Simulation summary

tetragonal B$_{2}$PAs (No. 115), shear strain of +3% between the [100] and [001] directions | hybrid DFT (HSE06) | theoretical minimum direct band gap 1.962 eV